Ca9Zr5Sn4N18 in C2/m
functional: r2SCAN+rVV10
calculated density: 5.42 g/cm^3
energy relative to the most stable decomposition products: 40 meV/atom
cohesive energy: 5.46 eV atom⁻¹

rhombohedral Sb2Te3
functional: r2SCAN+rVV10
calculated density: 6.33 g/cm^3
cohesive energy: 2.75 eV atom⁻¹
measured: density 6.44 g/cm³ (tetradymite), cohesive energy 2.53 eV per atom (heats of formation)

eakerite (Ca2Al2SnSi6O18(OH)2·2H2O)
functional: DFT (r2SCAN)
calculated density: 2.89 g/cm^3
energy relative to the most stable decomposition products: -5 meV/atom
cohesive energy: 5.65 eV atom⁻¹
measured: density 2.931 g/cm³ (eakerite, X-ray density from cell)

LiScO2 in I41/amd
functional: DFT (r2SCAN)
calculated density: 3.44 g/cm^3
energy relative to the most stable decomposition products: -68 meV/atom
cohesive energy: 6.06 eV atom⁻¹